Zr₅Sn₄(101̄0) in P6₃/mcm; r2SCAN meta-GGA; work function Φ 4.38 eV
InZr₂SbO₈ in C2/m; HSE06 hybrid DFT; computed E_g 4.00 eV
Si: the Si(001) surface with 2 F and 1 Si added, structure 6e2942; PBEsol; energy relative to the starting structure -2.91 eV
YCuTe₂ in Pnma; r2SCAN meta-GGA; formation energy from the elements -1.05 eV per atom
K₂PaF₇ in C2/c; r2SCAN meta-GGA; magnetization M 0.00 Bohr magnetons per atom
60 nm thick Ge layer doped with 2×10²⁰ cm⁻³ Ga on a substrate with 1×10¹⁶ cm⁻³ As after annealing for 0.2 s at 750 °C; r²SCAN solubilities by mass action, with pair-diffusion equations; active surface doping concentration 20.0 10¹⁹ cm⁻³
LaAuTe in Pnma; r2SCAN meta-GGA; formation energy from the elements -1.33 eV per atom
Ir₃Si in I4/mcm; r2SCAN meta-GGA; crystal density 18.31 g cm⁻³; cohesive energy of the solid 6.91 eV per atom; DOS at E_F 0.578 per eV per atom; vs measured: density 18.52 g/cm³ (SeTl type)
La₂Hf₂O₇ pyrochlore; r2SCAN meta-GGA; atomic volume 14.2 Å^3/atom
La₁₆Cu₁₅HgO₁₅S₁₆F in I4̄; HSE06 hybrid DFT; crystal density 6.22 g cm⁻³
Zr3V2As3 in P4/nmm; r²SCAN+rVV10; crystal density 7.21 g cm⁻³; energy above the convex hull of competing phases 25 meV/atom; cohesive energy of the solid 5.68 eV per atom; DOS at E_F 0.44 per eV per atom
ZnF2 in P3121; r²SCAN+U, scaled to measurement; Mn²⁺ emission energy (r2SCAN+U) 2.03 eV